| formula | space group | observed | functional | result |
|---|---|---|---|---|
| Ca2O4Ti | No. 139 | - | r2SCAN meta-GGA | crystal density 3.68 g/cm^3; ΔE vs. competing phases 43 meV per atom; cohesive energy per atom 6.23 eV/atom |
| B6Ta2V3 | No. 65 | - | r2SCAN meta-GGA | crystal density 9.18 g/cm^3; ΔE vs. competing phases 51 meV per atom; cohesive energy per atom 6.93 eV/atom; N(E_F) 0.33 per eV per atom |
| LiCaP | P-6m2 | - | r2SCAN meta-GGA | crystal density 2.17 g/cm^3; ΔE vs. competing phases 159 meV per atom; cohesive energy per atom 3.39 eV/atom |
| H6Li2Nb | No. 189 | - | r2SCAN meta-GGA | crystal density 2.82 g/cm^3; ΔE vs. competing phases 35 meV per atom; cohesive energy per atom 2.91 eV/atom; N(E_F) 0.17 per eV per atom |
| Ba2IP | No. 166 | density 4.48 g/cm³ (anti-α-NaFeO2 type) | r2SCAN meta-GGA | crystal density 4.40 g/cm^3; ΔE vs. competing phases -89 meV per atom; cohesive energy per atom 3.89 eV/atom |
| Au2Sb3 | No. 166 | - | optB86b-vdW | crystal density 10.32 g/cm^3; ΔE vs. competing phases 22 meV per atom; N(E_F) 0.53 per eV per atom |
| GdH2 | No. 225 | density 7.08 g/cm³ | r2SCAN meta-GGA | crystal density 7.15 g/cm^3; ΔE vs. competing phases -22 meV per atom; cohesive energy per atom 3.64 eV/atom; N(E_F) 0.23 per eV per atom |
| Cu4Mo5O17 | No. 2 | - | r2SCAN+U+rVV10 | crystal density 5.37 g/cm^3; ΔE vs. competing phases 29 meV per atom |
| O6PbRb2Se2 | No. 166 | - | r2SCAN+rVV10 | crystal density 5.15 g/cm^3; ΔE vs. competing phases -2 meV per atom; cohesive energy per atom 3.89 eV/atom |
| AgGaSeTe | No. 24 | - | r2SCAN+rVV10 | crystal density 5.86 g/cm^3; ΔE vs. competing phases 15 meV per atom; cohesive energy per atom 3.25 eV/atom |
| Fe5Ni3 | No. 123 | - | r2SCAN meta-GGA | crystal density 8.31 g/cm^3; ΔE vs. competing phases 21 meV per atom; cohesive energy per atom 4.72 eV/atom; N(E_F) 0.65 per eV per atom |
| CoGeMn2 | No. 119 | - | r2SCAN meta-GGA | crystal density 8.05 g/cm^3; ΔE vs. competing phases 80 meV per atom; cohesive energy per atom 3.91 eV/atom; N(E_F) 0.24 per eV per atom |